Calculated properties

SiHMe3 adsorbed on bare Ir(111), adsorbed as the whole molecule, 0.98 per square nanometre
functional: r2SCAN+rVV10
remark: at best metastable, as a reacted form is lower in r2SCAN+rVV10
distortion energy of the surface on adsorption: 0.00 eV
adsorbate deformation energy: 0.01 eV
interaction energy of the strained adsorbate and surface in the distortion/interaction analysis: -0.55 eV
adsorption energy contribution from nonlocal vdW correlation: -0.42 eV

CpH adsorbed on Ru(0001), with a quarter layer of O in hcp hollows (2×2), adsorbed as the whole molecule, 0.99 per square nanometre
functional: r2SCAN+rVV10
remark: a bond of the surface opens
distortion energy of the surface on adsorption: 1.39 eV
adsorbate deformation energy: 2.53 eV
interaction energy of the strained adsorbate and surface in the distortion/interaction analysis: -5.41 eV
adsorption energy contribution from nonlocal vdW correlation: -0.63 eV